Crystal; Case; Functional; Lowest ω_opt(Γ) (< 0 if imaginary) [cm-1]
tin disulfide; sheet, isotropic in-plane strain of +4.5%; PBEsol; 184.9